| crystal | symmetry | experimental value | functional | remark | result |
|---|---|---|---|---|---|
| K2O3Pb2 | R-3m | - | r2SCAN | without LO-TO splitting | maximum zone-center phonon frequency (no LO-TO splitting) 660 cm⁻¹ |
| KPb2 | P6_3/mmc | - | r2SCAN | - | ρ_calc 7.12 g/cm3; energy relative to competing phases 13 meV per atom; E_coh per atom 2.43 eV/atom; density of states at the Fermi level 0.39 per eV per atom |
| CuHg2IS2 | Cmc2_1 | - | HSE06 | - | calculated direct band gap 0.82 eV |
| KO8S2Sc | P-3 | - | r2SCAN+rVV10 | - | calculated E_g 5.3 eV |
| InK3P2 | Ibam | - | an independent-particle absorption spectrum (r2SCAN+rVV10, shifted to HSE06's gap) | - | high-frequency dielectric constant ε_∞ in the independent-particle approximation 6.12; polarization anisotropy of the absorption onset 0.13 eV; calculated optical absorption edge minus bandgap 0.16 eV |
| anatase iridium oxide | - | IrO2 (P42/mnm): formation enthalpy = -0.8343 eV/atom (298 K) | r2SCAN | - | formation energy -0.6 eV/atom |
| Ag3Ir(CN)6 | C2/m | - | r2SCAN | - | clamped-ion dielectric permittivity ε(∞) 3.27; frequency of the lowest Γ-point optical mode 40 cm⁻¹; ω_max(Γ) with LO–TO splitting 2261 cm⁻¹ |
| CdLiS4Ta | I-4 | - | r2SCAN | - | calculated E_g 2.1 eV |